DFT results

Q: What does r²SCAN+rVV10 give for a top Al atom (originally bonded to 3 O) carrying 1 acac (the surface has 1 H on its O atoms) on clean surface of amorphous Al2O3 (simulation cell with a 1.11 nm² cross-section parallel to the surface) (remark: one patch of a glass that a learned potential made)?
A: The q_Bader(Al) is 2.59 e, the total net charge on the ligands (Bader) is -0.87 e, the outward displacement of the Al atom is 0.40 Å, the shortest Al-surface bond distance, d_min is 1.71 Å and the number of remaining Al–surface bonds is 3.

Task: estimate the r²SCAN+rVV10 result for a top Al atom (originally bonded to 5 F) carrying 1 NMe2 (the surface has 1 F fewer) on amorphous AlF3 (1.39 nm² cell) (remark: one site of one small amorphous model).
Answer: q_Bader(Al) 2.61 e, total net charge on the ligands (Bader) -0.76 e, outward displacement of the Al atom 0.06 Å, shortest Al-surface bond distance, d_min 1.80 Å and number of remaining Al–surface bonds 3